Calculated properties

Q: What does PBEsol give for rhombohedral GaN₄ScY₂ in R3m?
A: The Debye temperature from elastic constants is 532.1 K.

Q: What does PBEsol give for rhombohedral B₅Ga₂N₆P in R3m?
A: The Debye temperature from elastic constants is 956.5 K.

Task: estimate the PBEsol result for Cs2MgC2O6 in R-3m.
Answer: Debye temperature from elastic constants 267.5 K

Q: What does PBEsol give for Ir3Ni2 in C2/m?
A: The Debye temperature from elastic constants is 428.7 K.

Task: estimate the PBEsol result for Ti3Pt2PdCu2Al in Amm2.
Answer: Debye temperature from elastic constants 328.6 K

Q: What does r2SCAN give for tetragonal IrMo in P4/mmm?
A: The Debye temperature from elastic constants is 463.4 K.

Task: estimate the PBEsol result for tetragonal Na₂O₄SiSr in I-42m.
Answer: Debye temperature from elastic constants 366.6 K

Q: What does PBEsol give for rhombohedral MgSe₂Zn in R3m?
A: The Debye temperature from elastic constants is 249.4 K.

Q: What does HSE06 give for tetragonal LiMgSr₂ in P4mm?
A: The Debye temperature from elastic constants is 210.8 K.

Task: estimate the SOGGA result for tetragonal Al₂MgSe₄ in I-4.
Answer: Debye temperature from elastic constants 251.2 K

Task: estimate the HSE06 result for tetragonal SbSc₂Te in P4/mmm.
Answer: Debye temperature from elastic constants 312.0 K

Task: estimate the PBEsol result for tetragonal MgPRb in P4/nmm.
Answer: Debye temperature from elastic constants 284.6 K

Task: estimate the PBEsol result for trigonal Ba₃OS₂ in P-3m1.
Answer: Debye temperature from elastic constants 245.6 K

Q: What does PBEsol give for hexagonal BiF₆HgK in P-6?
A: The Debye temperature from elastic constants is 233.5 K.

Q: What does PBEsol give for triclinic Mg₆S₃Se₂Te in P1?
A: The Debye temperature from elastic constants is 266.3 K.

Q: What does PBEsol give for Sc2RuCo in P4/mmm?
A: The Debye temperature from elastic constants is 415.7 K.